Relaxed structures from a DFT study of these cases:
- an N vacancy with added H and F near the interface of Al2O3 on GaN(0001)
- an N vacancy near the interface of Al2O3 on GaN(0001)

They can include metastable forms and reference structures, such as a clean host or a free molecule. Learned potentials proposed many of the starting structures, and made any amorphous part.

A periodic cell (Al52FGa75H5N74O79, charge -2, net moment 1 μB), relaxed in r2SCAN:
286
Lattice="11.4785 0 0 -0.4415 11.47 0 -0.3313 -0.3754 23.6772" pbc="T T T"
N 7.863 5.478 0.036
N 8.745 2.452 0.118
N 2.534 3.991 0.052
N 10.959 4.772 0.113
N 6.972 8.547 0.089
N 0.819 10.076 0.05
N 6.548 0.16 0.202
N 0.34 1.674 0.174
N 4.753 6.258 0.158
N 1.689 7.05 0.243
N 3.918 9.351 0.168
N 9.139 10.874 0.189
N 10.044 7.814 0.3
Ga 5.17 1.469 0.662
Ga 2.165 2.181 0.68
Ga 7.357 3.726 0.679
Ga 4.315 4.457 0.734
Ga 6.566 6.754 0.743
Ga 2.561 10.614 0.742
Ga 8.316 0.708 0.816
Ga 10.483 2.999 0.765
Ga 1.232 5.227 0.785
Ga 9.579 5.989 0.8
Ga 3.486 7.564 0.806
Ga 0.343 8.343 0.829
Ga 8.682 9.085 0.845
Ga 5.689 9.81 0.792
Ga 10.946 11.315 0.753
N 5.193 1.435 2.649
N 2.116 2.193 2.652
N 10.507 2.966 2.714
N 7.398 3.724 2.671
N 4.31 4.481 2.694
N 1.232 5.254 2.727
N 9.616 6.006 2.749
N 6.541 6.784 2.707
N 3.444 7.556 2.739
N 5.662 9.847 2.732
N 2.547 10.615 2.699
N 10.951 11.361 2.706
N 8.297 0.682 2.75
N 0.359 8.319 2.758
N 8.729 9.085 2.779
Ga 6.518 0.176 3.349
Ga 3.436 0.93 3.33
Ga 0.356 1.682 3.341
Ga 5.642 3.211 3.329
Ga 4.774 6.265 3.34
Ga 8.729 2.476 3.359
Ga 2.552 3.969 3.351
Ga 10.947 4.744 3.388
Ga 7.844 5.496 3.361
Ga 1.678 7.035 3.386
Ga 10.063 7.798 3.388
Ga 6.968 8.562 3.393
Ga 3.882 9.353 3.353
Ga 0.795 10.101 3.39
Ga 9.183 10.872 3.386
N 6.523 0.18 5.296
N 3.424 0.934 5.283
N 0.345 1.681 5.298
N 8.736 2.469 5.314
N 5.644 3.226 5.285
N 2.541 3.979 5.304
N 10.941 4.747 5.335
N 7.852 5.514 5.311
N 4.774 6.279 5.284
N 1.675 7.035 5.321
N 10.075 7.802 5.34
N 6.979 8.58 5.334
N 3.879 9.361 5.29
N 0.784 10.089 5.334
N 9.187 10.869 5.331
Ga 8.296 0.676 5.95
Ga 5.186 1.448 5.933
Ga 4.311 4.502 5.93
Ga 3.448 7.564 5.926
Ga 5.645 9.863 5.947
Ga 2.1 2.197 5.962
Ga 10.508 2.958 5.971
Ga 7.404 3.74 5.961
Ga 1.227 5.265 5.999
Ga 9.612 6.025 5.983
Ga 6.533 6.791 5.96
Ga 0.366 8.296 6.023
Ga 8.757 9.08 5.987
Ga 2.547 10.62 5.955
Ga 10.952 11.371 5.989
N 3.486 7.594 7.828
N -0.08 -0.111 7.939
N 8.303 0.669 7.893
N 5.169 1.462 7.873
N 2.084 2.188 7.915
N 10.501 2.942 7.923
N 7.399 3.751 7.914
N 4.297 4.523 7.871
N 1.205 5.258 7.943
N 9.599 6.03 7.932
N 6.552 6.816 7.9
N 8.778 9.081 7.936
N 5.657 9.891 7.885
N 2.531 10.624 7.894
N 0.384 8.279 7.971
Ga 6.516 0.218 8.518
Ga 8.72 2.453 8.539
Ga 5.608 3.248 8.517
Ga 2.538 3.985 8.535
Ga 4.767 6.323 8.508
Ga 6.986 8.616 8.533
Ga 3.877 9.366 8.512
Ga 3.416 0.921 8.555
Ga 0.331 1.66 8.61
Ga 10.898 4.747 8.576
Ga 7.839 5.542 8.599
Ga 10.101 7.787 8.636
Ga 0.793 10.059 8.613
Ga 9.191 10.872 8.588
Ga 1.8 7.049 8.763
N 6.488 0.3 10.445
N 5.571 3.279 10.447
N 4.752 6.374 10.423
N 3.889 9.457 10.437
N 3.39 0.916 10.504
N 8.665 2.439 10.471
N 2.533 3.933 10.481
N 10.73 4.668 10.527
N 6.978 8.689 10.473
N 9.189 10.889 10.539
N 0.296 1.629 10.611
N 7.771 5.564 10.577
N 10.073 7.78 10.596
N 0.777 10.052 10.569
Ga 3.313 7.661 11.02
Ga 5.627 9.992 11.006
Ga 5.126 1.522 11.132
Ga 2.094 2.169 11.134
Ga 10.389 2.886 11.135
Ga 7.34 3.734 11.064
Ga 4.301 4.618 11.091
Ga 1.086 5.076 11.071
Ga 6.45 6.912 11.128
Ga 8.763 9.112 11.144
Ga 8.245 0.671 11.187
Ga 2.528 10.6 11.19
Ga 9.513 6.039 11.319
H 0.759 6.629 11.288
Ga -0.536 11.27 11.296
Ga 0.399 8.258 11.399
F 2.773 5.853 12.194
H 8.264 0.591 12.72
O 5.384 10.276 12.831
O 7.284 3.309 12.878
O 0.677 4.781 12.882
O 4.867 4.767 12.929
O 6.568 7.494 12.909
O 4.039 7.738 12.884
O 4.808 1.778 12.974
O 1.847 2.3 12.999
O 8.988 9.024 13.006
O 10.313 2.806 13.108
O -0.28 10.707 13.108
O 2.525 10.846 13.069
O 8.996 6.183 13.23
O 0.018 7.841 13.311
Al 0.471 3.275 13.73
Al 5.578 3.267 13.745
Al 3.851 6.139 13.663
Al 5.319 8.698 13.663
Al 8.115 7.704 13.766
Al 8.674 2.91 13.928
Al 0.66 6.269 13.857
Al 4.132 11.176 13.9
Al 10.525 9.255 14.119
Al 1.123 11.072 14.322
Al 2.845 2.322 14.489
O 2.267 6.194 14.582
O 8.651 1.358 14.815
O 4.324 9.57 14.92
O 4.104 3.476 14.955
O -0.397 5.422 14.997
Al 9.3 5.796 15.039
O 6.818 8.529 15.039
O 5.563 0.548 15.092
O 3.107 0.681 15.182
O 0.439 0.766 15.201
O 8.884 4.084 15.188
O 6.631 2.983 15.251
O 1.366 3.091 15.288
O 4.599 6.463 15.312
O 9.326 7.707 15.302
O 0.656 9.578 15.253
O 9.4 10.282 15.281
Al 10.156 0.535 15.399
Al 7.051 1.203 15.658
O 7.407 5.968 15.821
Al 6.091 7.097 15.994
Al 7.928 9.608 16.029
Al 7.404 4.215 16.328
Al 2.69 6.555 16.254
Al 4.549 0.89 16.55
O 7.236 11.117 16.549
Al 4.291 4.004 16.649
Al 4.132 9.272 16.601
Al 0.669 2.07 16.65
Al -0.058 5.311 16.717
O 2.734 8.266 16.715
O 10.369 1.605 16.804
O 0.902 6.78 16.827
Al 0.97 8.738 16.802
O 9.734 5.891 17.065
O 6.196 1.475 17.307
O 3.842 2.401 17.278
Al 9.448 7.665 17.258
O 5.316 8.048 17.311
O 5.861 4.499 17.382
O 3.131 5.203 17.36
O 0.201 3.742 17.504
O 10.758 8.829 17.465
O 4.034 10.797 17.496
O 8.006 8.697 17.564
O 8.489 3.821 17.782
Al 9.488 2.44 18.039
Al 7.16 0.318 18.106
O 1.604 1.441 18.091
O 1.521 9.755 18.429
O 8.539 1.117 18.757
Al 9.047 5.329 18.76
Al 3.33 2.316 18.966
Al 5.044 7.633 19.024
Al 1.681 -0.038 19.106
O 9.594 7.141 19.123
Al 10.51 9.515 19.055
O -0.061 -0.265 19.208
Al 5.859 4.601 19.201
O 6.049 10.566 19.16
Al 2.876 5.336 19.31
Al 0.337 3.508 19.361
O 2.173 3.666 19.403
O 4.597 5.97 19.369
O 3.756 8.791 19.429
Al 7.393 9.338 19.412
Al 4.221 10.604 19.386
O 10.562 2.262 19.451
O 10.701 4.955 19.509
O 1.614 6.635 19.459
O 3.461 0.564 19.573
Al 1.942 8.434 19.647
O 8.923 10.165 19.554
Al 9.935 0.543 19.714
O 4.837 3.212 19.695
O 7.506 5.129 19.727
O 6.53 7.898 19.845
Al -0.249 6.689 19.867
O 0.104 8.521 20.091
O 1.631 -0.335 21.112
O 0.537 3.598 21.307
O 3.028 5.152 21.297
O 4.031 10.606 21.318
O 9.383 0.663 21.429
O 6.749 2.059 21.354
O 7.313 9.636 21.416
O 3.409 2.254 21.544
O 5.786 4.754 21.538
O 2.057 8.615 21.469
Al 5.251 2.913 21.558
O 8.968 3.84 21.584
O 10.81 6.319 21.602
Al 3.185 0.427 21.668
Al 7.592 5.101 21.657
O 8.041 6.87 21.723
O 4.843 7.621 21.7
Al 2.245 3.634 21.825
Al 6.656 8.05 21.777
O 10.096 9.236 21.822
Al 0.501 9.567 21.794
Al 8.364 2.121 21.915
Al 10.616 4.509 21.901
Al 4.467 5.886 21.976
Al 3.69 8.979 21.99
Al 8.751 10.424 21.997
Al 9.63 7.519 22.153
H -0.027 1.292 22.831
H 6.248 -0.242 22.857
H 1.353 6.699 22.9
N 3.105 0.493 23.639
N 5.266 2.85 23.642

A periodic cell (Al52FGa75H5N74O79, charge -3), relaxed in r2SCAN:
286
Lattice="11.4785 0 0 -0.4415 11.47 0 -0.3313 -0.3754 23.6772" pbc="T T T"
N 2.527 3.976 0.027
N 7.856 5.475 0.039
N 0.813 10.065 0.039
N 8.74 2.449 0.121
N 10.944 4.773 0.133
N 6.966 8.539 0.083
N 6.543 0.155 0.192
N 0.334 1.67 0.165
N 4.75 6.248 0.159
N 1.685 7.041 0.232
N 3.915 9.342 0.164
N 9.131 10.866 0.168
N 10.033 7.807 0.3
Ga 5.162 1.459 0.656
Ga 2.163 2.172 0.662
Ga 7.353 3.722 0.679
Ga 4.301 4.446 0.719
Ga 6.561 6.752 0.739
Ga 2.554 10.602 0.732
Ga 10.937 11.309 0.73
Ga 8.314 0.701 0.802
Ga 10.479 2.994 0.764
Ga 1.233 5.213 0.769
Ga 9.568 5.989 0.807
Ga 3.482 7.555 0.795
Ga 0.336 8.335 0.815
Ga 8.674 9.084 0.833
Ga 5.688 9.805 0.78
N 5.191 1.44 2.643
N 2.115 2.196 2.639
N 8.297 0.688 2.737
N 10.506 2.969 2.71
N 7.397 3.729 2.671
N 4.308 4.481 2.681
N 1.233 5.255 2.715
N 6.543 6.787 2.702
N 3.444 7.558 2.727
N 0.359 8.323 2.744
N 5.665 9.853 2.72
N 2.545 10.62 2.687
N 10.95 11.368 2.688
N 9.613 6.011 2.75
N 8.73 9.091 2.767
Ga 6.519 0.184 3.336
Ga 3.434 0.937 3.321
Ga 0.358 1.688 3.331
Ga 5.64 3.217 3.323
Ga 2.553 3.971 3.341
Ga 4.776 6.264 3.324
Ga 3.882 9.359 3.33
Ga 8.729 2.48 3.354
Ga 10.947 4.749 3.378
Ga 7.843 5.501 3.361
Ga 1.678 7.037 3.371
Ga 10.063 7.804 3.375
Ga 6.97 8.566 3.381
Ga 0.793 10.108 3.373
Ga 9.184 10.88 3.37
N 6.529 0.202 5.281
N 3.427 0.956 5.274
N 0.352 1.703 5.288
N 8.74 2.485 5.306
N 5.647 3.245 5.28
N 2.55 3.993 5.292
N 10.941 4.761 5.323
N 7.859 5.528 5.309
N 4.783 6.286 5.263
N 1.679 7.045 5.304
N 10.082 7.814 5.321
N 6.988 8.592 5.321
N 3.883 9.381 5.261
N 0.787 10.109 5.313
N 9.193 10.888 5.311
Ga 8.304 0.692 5.939
Ga 5.191 1.467 5.927
Ga 4.314 4.521 5.931
Ga 3.462 7.58 5.89
Ga 5.649 9.881 5.916
Ga 2.552 10.639 5.935
Ga -0.081 -0.075 5.975
Ga 2.105 2.22 5.966
Ga 10.512 2.974 5.97
Ga 7.409 3.755 5.959
Ga 1.23 5.27 5.98
Ga 9.62 6.043 5.98
Ga 6.535 6.805 5.952
Ga 0.372 8.317 6
Ga 8.773 9.098 5.969
N 3.51 7.62 7.778
N 5.669 9.917 7.843
N -0.072 -0.068 7.915
N 8.314 0.694 7.879
N 5.178 1.493 7.865
N 2.092 2.23 7.922
N 10.504 2.969 7.922
N 7.407 3.776 7.909
N 4.303 4.555 7.876
N 1.205 5.26 7.917
N 9.612 6.059 7.928
N 6.559 6.839 7.889
N 0.4 8.312 7.938
N 8.813 9.108 7.909
N 2.545 10.656 7.866
Ga 6.527 0.236 8.493
Ga 3.419 0.951 8.548
Ga 8.724 2.475 8.542
Ga 5.616 3.28 8.521
Ga 4.771 6.36 8.518
Ga 7.014 8.653 8.48
Ga 3.893 9.393 8.476
Ga 0.339 1.693 8.62
Ga 2.552 4.021 8.565
Ga 10.898 4.77 8.582
Ga 7.85 5.57 8.595
Ga 10.134 7.817 8.647
Ga 0.802 10.102 8.594
Ga 9.208 10.9 8.58
Ga 1.79 7.044 8.669
N 6.499 0.3 10.41
N 4.717 6.442 10.45
N 7.03 8.747 10.388
N 3.889 9.459 10.408
N 3.399 0.969 10.488
N 8.663 2.465 10.473
N 5.577 3.32 10.452
N 2.558 4 10.537
N 10.727 4.701 10.54
N 0.784 10.178 10.514
N 9.21 10.93 10.528
N 0.306 1.698 10.619
N 7.774 5.605 10.567
N 10.154 7.817 10.601
Ga 3.014 7.687 10.773
Ga 1.077 5.127 11.047
Ga 5.639 9.978 10.969
Ga 5.154 1.529 11.081
Ga 10.383 2.926 11.148
Ga 7.347 3.772 11.074
Ga 4.326 4.673 11.125
Ga 6.462 6.996 11.069
Ga 8.819 9.137 11.129
Ga 8.246 0.684 11.173
Ga 2.109 2.214 11.172
H 0.909 6.653 11.246
Ga 2.539 10.638 11.166
Ga -0.074 -0.145 11.289
Ga 9.523 6.105 11.317
Ga 0.591 8.354 11.47
F 3.063 6.468 12.479
H 8.247 0.593 12.705
O 6.67 7.72 12.755
O 5.355 10.265 12.782
O 4.899 1.635 12.926
O 7.264 3.316 12.878
O 0.846 4.852 12.894
O 1.82 2.328 13.037
O 4.755 4.638 12.991
O 9.085 9.072 12.987
O 2.535 10.896 13.037
O 10.306 2.917 13.116
O -0.225 10.734 13.105
O 8.976 6.231 13.216
O 0.033 7.84 13.382
Al 4.599 -0.194 13.833
Al 5.553 3.136 13.773
Al 0.459 3.378 13.752
Al 8.143 7.803 13.755
Al 5.546 8.851 13.829
Al 0.696 6.3 13.918
Al 8.646 2.942 13.953
Al 3.874 5.906 13.982
Al 10.58 9.292 14.105
O 4.839 7.333 14.319
Al 1.167 11.085 14.337
Al 2.735 2.288 14.574
O 2.239 6.121 14.749
O 8.676 1.366 14.794
O 4.301 9.721 14.894
O 4.117 3.25 14.978
O -0.416 5.39 14.986
Al 9.259 5.82 15.002
O 6.964 8.712 14.961
O 5.58 0.596 15.087
O 3.074 0.651 15.195
O 0.452 0.78 15.219
O 6.678 2.97 15.247
O 8.874 4.113 15.211
O 1.31 3.126 15.335
O 9.315 7.681 15.329
O 0.697 9.592 15.272
O 9.463 10.286 15.296
Al 10.169 0.541 15.4
Al 7.075 1.209 15.677
O 7.265 5.951 15.733
O 4.405 5.642 15.798
Al 5.761 6.858 15.787
Al 7.979 9.65 16.053
Al 7.379 4.226 16.352
Al 4.546 0.892 16.542
Al 2.582 6.38 16.463
Al 4.076 9.242 16.527
O 7.304 11.17 16.569
Al 0.636 2.058 16.684
Al 4.28 4.042 16.657
Al -0.147 5.261 16.733
O 2.715 8.159 16.706
O 10.349 1.577 16.832
Al 0.965 8.721 16.812
O 0.815 6.722 16.929
O 9.657 5.88 17.072
Al 9.427 7.661 17.249
O 5.261 7.952 17.164
O 6.182 1.458 17.32
O 3.829 2.392 17.299
O 5.897 4.371 17.473
O 10.75 8.819 17.467
O 4.016 10.76 17.471
O 0.147 3.709 17.553
O 2.934 5.027 17.598
O 8.034 8.757 17.602
O 8.496 3.807 17.8
Al 7.159 0.324 18.12
O 1.588 1.419 18.097
Al 9.485 2.427 18.068
O 1.535 9.721 18.422
O 8.529 1.111 18.801
Al 9.023 5.32 18.776
Al 5.049 7.585 18.915
Al 3.317 2.287 18.972
Al 1.668 -0.069 19.096
O 9.594 7.145 19.132
Al 10.476 9.475 19.066
O 6.041 10.547 19.136
O -0.076 -0.304 19.193
Al 5.849 4.56 19.24
Al 4.21 10.563 19.344
Al 0.301 3.488 19.416
Al 2.856 5.272 19.409
O 4.593 5.946 19.381
O 3.768 8.743 19.39
Al 7.385 9.323 19.377
O 10.554 2.23 19.485
O 10.676 4.945 19.53
O 1.605 6.603 19.53
O 3.449 0.532 19.57
O 2.134 3.56 19.589
Al 1.952 8.4 19.648
O 8.914 10.15 19.63
Al 9.935 0.52 19.732
O 4.8 3.189 19.744
O 7.501 5.114 19.755
O 6.503 7.889 19.798
Al -0.253 6.675 19.875
O 0.106 8.512 20.096
O 1.177 11.116 21.105
O 3.025 5.131 21.328
O 4.03 10.574 21.298
O 9.38 0.654 21.445
O 6.74 2.035 21.367
O 0.478 3.578 21.362
O 7.272 9.625 21.417
O 5.781 4.732 21.549
O 2.063 8.605 21.466
O 3.419 2.205 21.587
Al 5.236 2.881 21.578
O 8.95 3.83 21.602
O 10.793 6.312 21.613
Al 3.186 0.393 21.653
Al 7.581 5.091 21.663
O 8.022 6.866 21.717
O 4.842 7.604 21.709
Al 2.224 3.583 21.768
Al 6.635 8.037 21.751
O 10.087 9.215 21.826
Al 0.496 9.546 21.779
Al 8.358 2.107 21.917
Al 10.585 4.511 21.93
Al 4.47 5.873 21.977
Al 3.694 8.961 21.985
Al 8.732 10.4 21.962
Al 9.611 7.509 22.154
H 6.244 -0.247 22.847
H -0.04 1.299 22.821
H 1.352 6.689 22.889
N 3.102 0.471 23.636
N 5.264 2.841 23.649

A periodic cell (Al52FGa75H5N74O79, charge -3), relaxed in r2SCAN:
286
Lattice="11.4785 0 0 -0.4415 11.47 0 -0.3313 -0.3754 23.6772" pbc="T T T"
N 2.533 3.99 0.049
N 7.858 5.477 0.034
N 0.819 10.075 0.05
N 8.74 2.448 0.116
N 10.954 4.772 0.101
N 6.968 8.545 0.091
N 6.544 0.156 0.203
N 0.338 1.672 0.167
N 4.751 6.257 0.155
N 1.687 7.049 0.239
N 3.916 9.349 0.166
N 9.137 10.873 0.186
N 10.041 7.814 0.3
Ga 5.168 1.467 0.665
Ga 2.163 2.178 0.675
Ga 7.354 3.725 0.681
Ga 4.313 4.458 0.734
Ga 6.562 6.752 0.748
Ga 2.56 10.61 0.745
Ga 8.312 0.704 0.816
Ga 10.481 2.998 0.756
Ga 1.227 5.225 0.778
Ga 9.575 5.988 0.795
Ga 3.483 7.561 0.806
Ga 0.341 8.342 0.828
Ga 8.678 9.084 0.847
Ga 5.684 9.807 0.799
Ga 10.943 11.313 0.751
N 5.189 1.434 2.649
N 2.113 2.187 2.643
N 8.291 0.678 2.749
N 10.501 2.96 2.701
N 7.393 3.724 2.67
N 4.31 4.483 2.69
N 1.226 5.25 2.718
N 9.606 6.006 2.74
N 6.532 6.783 2.71
N 3.438 7.553 2.736
N 5.654 9.843 2.737
N 2.546 10.61 2.7
N 10.947 11.358 2.702
N 0.354 8.318 2.754
N 8.722 9.084 2.777
Ga 3.433 0.926 3.333
Ga 0.351 1.68 3.337
Ga 5.637 3.212 3.334
Ga 2.551 3.964 3.341
Ga 6.512 0.173 3.356
Ga 8.723 2.473 3.359
Ga 10.935 4.74 3.374
Ga 7.836 5.497 3.366
Ga 4.765 6.267 3.354
Ga 1.673 7.033 3.386
Ga 10.057 7.797 3.387
Ga 6.962 8.559 3.402
Ga 3.875 9.344 3.368
Ga 0.792 10.099 3.394
Ga 9.179 10.87 3.388
N 6.515 0.175 5.301
N 3.423 0.928 5.282
N 0.34 1.68 5.287
N 8.725 2.466 5.308
N 5.638 3.228 5.286
N 2.546 3.967 5.282
N 10.917 4.741 5.309
N 7.838 5.518 5.312
N 4.758 6.286 5.296
N 1.662 7.027 5.312
N 10.067 7.802 5.33
N 6.972 8.578 5.34
N 3.869 9.345 5.304
N 0.782 10.088 5.33
N 9.182 10.868 5.328
Ga 5.182 1.45 5.94
Ga 4.305 4.506 5.941
Ga 8.291 0.673 5.955
Ga 2.097 2.194 5.96
Ga 10.5 2.954 5.966
Ga 7.399 3.742 5.967
Ga 1.213 5.241 5.961
Ga 9.603 6.028 5.983
Ga 6.517 6.792 5.979
Ga 3.418 7.554 5.972
Ga 0.358 8.292 6.027
Ga 8.753 9.078 5.995
Ga 5.634 9.857 5.962
Ga 2.545 10.615 5.967
Ga 10.949 11.371 5.989
N -0.082 -0.106 7.931
N 8.297 0.669 7.894
N 5.17 1.472 7.876
N 2.085 2.179 7.905
N 10.488 2.93 7.91
N 7.397 3.759 7.915
N 4.294 4.535 7.878
N 1.179 5.19 7.863
N 9.59 6.039 7.924
N 6.527 6.822 7.917
N 3.415 7.577 7.882
N 8.776 9.085 7.936
N 5.641 9.883 7.896
N 2.537 10.624 7.898
N 0.375 8.282 7.957
Ga 6.511 0.217 8.521
Ga 8.715 2.455 8.545
Ga 5.606 3.263 8.528
Ga 2.532 3.978 8.527
Ga 6.989 8.622 8.545
Ga 3.857 9.346 8.548
Ga 3.417 0.923 8.559
Ga 0.331 1.663 8.61
Ga 10.886 4.739 8.556
Ga 7.835 5.555 8.607
Ga 4.732 6.344 8.555
Ga 0.794 10.058 8.614
Ga 9.193 10.875 8.592
Ga 10.113 7.794 8.658
Ga 1.692 6.942 8.806
N 6.508 0.321 10.444
N 3.409 0.96 10.503
N 8.682 2.462 10.475
N 5.586 3.314 10.456
N 2.547 3.952 10.467
N 10.743 4.694 10.499
N 4.711 6.44 10.469
N 7.013 8.709 10.479
N 3.914 9.489 10.463
N 0.804 10.117 10.549
N 9.207 10.907 10.54
N 0.308 1.659 10.607
N 7.782 5.593 10.583
N 10.146 7.807 10.604
Ga 1.121 5.22 10.961
Ga 5.66 10.009 11.005
Ga 5.147 1.549 11.121
Ga 2.102 2.212 11.135
Ga 10.415 2.928 11.128
Ga 7.359 3.762 11.073
Ga 4.296 4.658 11.102
Ga 6.448 6.939 11.132
Ga 8.825 9.114 11.146
Ga 8.268 0.69 11.186
Ga 3.26 7.775 11.227
Ga 2.545 10.652 11.184
Ga -0.07 -0.178 11.285
Ga 9.557 6.08 11.297
Ga 0.692 8.273 11.451
H 0.649 6.618 11.608
F 2.83 5.817 12.233
H 8.28 0.609 12.72
O 0.709 4.76 12.834
O 5.43 10.288 12.836
O 7.308 3.31 12.884
O 4.913 4.759 12.944
O 6.616 7.523 12.909
O 4.865 1.748 12.976
O 1.869 2.288 13.013
O 4.106 7.719 12.997
O 9.014 9.058 13.021
O 10.328 2.808 13.106
O -0.245 10.759 13.113
O 2.562 10.884 13.075
O 9.023 6.193 13.231
O 0.024 7.884 13.416
Al 0.489 3.291 13.71
Al 5.604 3.256 13.745
Al 3.877 6.102 13.707
Al 5.382 8.725 13.693
Al 0.673 6.269 13.793
Al 8.161 7.716 13.759
Al 8.7 2.912 13.925
Al 4.181 11.211 13.869
Al 10.574 9.306 14.095
Al 1.162 11.12 14.331
Al 2.835 2.347 14.515
O 2.269 6.179 14.588
O 8.664 1.364 14.825
O 4.357 9.604 14.926
O 4.114 3.48 14.955
O -0.381 5.425 14.974
Al 9.319 5.797 15.028
O 5.572 0.563 15.104
O 6.814 8.526 15.058
O 3.104 0.715 15.212
O 0.449 0.801 15.208
O 8.89 4.088 15.191
O 6.637 2.983 15.264
O 1.364 3.123 15.295
O 9.286 7.697 15.337
O 0.695 9.648 15.283
O 9.428 10.287 15.292
Al 10.173 0.543 15.401
O 4.598 6.389 15.382
Al 7.064 1.207 15.665
O 7.407 5.96 15.855
Al 6.092 7.085 16.009
Al 7.954 9.596 16.029
Al 7.412 4.213 16.335
Al 2.693 6.551 16.255
Al 4.55 0.902 16.549
O 7.248 11.108 16.546
Al 0.672 2.085 16.648
Al 4.302 4.029 16.644
Al 4.141 9.285 16.595
Al -0.035 5.311 16.689
O 2.748 8.268 16.711
O 10.375 1.607 16.816
O 0.914 6.784 16.834
Al 0.982 8.745 16.788
O 9.76 5.878 17.073
O 6.206 1.471 17.317
O 3.855 2.419 17.281
Al 9.453 7.651 17.253
O 5.321 8.056 17.318
O 5.868 4.492 17.4
O 3.122 5.199 17.38
O 0.208 3.753 17.515
O 10.766 8.817 17.461
O 4.036 10.805 17.503
O 8.021 8.706 17.584
O 8.494 3.815 17.79
Al 9.487 2.432 18.046
Al 7.166 0.303 18.101
O 1.612 1.454 18.096
O 1.526 9.757 18.434
O 8.543 1.103 18.761
Al 9.055 5.321 18.76
Al 3.331 2.319 18.961
Al 5.045 7.634 19.025
Al 10.519 9.516 19.043
Al 1.685 -0.034 19.102
O 9.595 7.13 19.125
O -0.058 -0.263 19.193
Al 5.86 4.598 19.209
O 6.056 10.555 19.159
Al 2.875 5.335 19.307
Al 0.339 3.504 19.364
O 2.174 3.664 19.42
O 4.598 5.971 19.378
O 3.757 8.791 19.436
Al 7.405 9.325 19.396
Al 4.225 10.604 19.384
O 10.563 2.258 19.457
O 10.694 4.941 19.545
O 1.612 6.633 19.468
O 3.462 0.567 19.577
Al 1.941 8.434 19.646
O 8.936 10.156 19.573
Al 9.941 0.537 19.718
O 4.835 3.211 19.705
O 7.51 5.126 19.731
O 6.532 7.895 19.847
Al -0.25 6.687 19.868
O 0.103 8.522 20.091
O 1.627 -0.334 21.11
O 0.538 3.585 21.313
O 3.026 5.153 21.301
O 4.032 10.606 21.318
O 9.385 0.662 21.431
O 6.746 2.052 21.355
O 7.311 9.635 21.42
O 5.787 4.753 21.538
O 2.057 8.617 21.469
O 3.411 2.251 21.552
Al 5.249 2.909 21.561
O 8.962 3.835 21.586
O 10.816 6.325 21.607
Al 3.185 0.426 21.666
Al 7.592 5.1 21.657
O 8.042 6.87 21.725
O 4.844 7.621 21.7
Al 2.246 3.631 21.821
Al 6.656 8.05 21.777
O 10.099 9.235 21.828
Al 0.501 9.566 21.793
Al 8.361 2.117 21.915
Al 10.614 4.509 21.882
Al 4.467 5.886 21.974
Al 3.69 8.979 21.988
Al 8.751 10.42 21.993
Al 9.63 7.52 22.155
H -0.028 1.288 22.823
H 6.243 -0.249 22.858
H 1.351 6.7 22.896
N 3.104 0.488 23.638
N 5.265 2.848 23.641
